DFT results

Formula	System	Method	Remark	Result
elementary step cyclo[CH(O)CH2CH2CHCHCH]* → cyclo[CH(O)CH2CHCHCHCH]* + H* on the Ru(10-15) surface	-	harmonic transition-state theory on optB88-vdW//rev-vdW-DF2	the same calculation in rev-vdW-DF2 missed its lab check on barriers	log10 of the forward rate constant in s⁻¹ at 200 °C 11.0; log10 of the forward rate constant in s⁻¹ at 300 °C 11.4; log10 of the forward rate constant in s⁻¹ at 400 °C 11.7; log10(k_rev/s⁻¹) at 300 °C, per site at unit coverages 6.7
clean (0001) surface of β-Si3N4	C atom (in C3H9Si; bonded to 3 H and Si; C-Si 1.87 Å) of the adsorbed product of the step SiMe3(NMe2) → SiMe3* + NMe2*, surface coverage 0.67 nm⁻²	r2SCAN on r2SCAN+rVV10 geometries	the surface is metastable, as it has a lower form; the product may have lower forms	initial-state Bader charge of C (no core hole) -0.72 e; Bader atomic charge q(C) in the core-hole final state, hole charge counted -1.40 e; change in adsorbate Bader electron population from the ground state to the core-hole state (overestimates electron transfer) 0.17